Calculated properties

Within PBE, Ga2Al2P3As [Cm] ([001] axis strained uniaxially by +1.5%) is found to have a longest Ga–neighbour distance in the first coordination sphere of 2.469 Å and a ⟨ε_⊥⟩ of -0.326 %.